First-principles data

According to HSE06 hybrid DFT, gallium scandium nitride (GaSc2N3) in Cmcm, #63 (-1.5% biaxial strain in the (100) plane) has a calculated direct gap Eg,dir of 2.378 eV. At the PBE0 level, Cu2SiS2Te in Imm2, #44 (on the lattice of Cu2GeS2Te) shows a calculated direct gap Eg,dir of 2.514 eV. At the TASK level, copper tantalum vanadium telluride (Cu6TaVTe8) in P-4m2, #115 (+3% biaxial strain in the (110) plane, other dimensions held) shows a calculated direct gap Eg,dir of 1.088 eV. According to HSE06 hybrid DFT, InAlB2N4 in I-42m, #121 has a calculated direct gap Eg,dir of 4.211 eV, a Voigt–Reuss–Hill shear modulus of 152.1 GPa, a VRH Young's modulus of 380.1 GPa, a second-order elastic constant C11 of 377.9 GPa, a second-order elastic constant C12 of 181.2 GPa and a second-order elastic constant C13 of 171.6 GPa.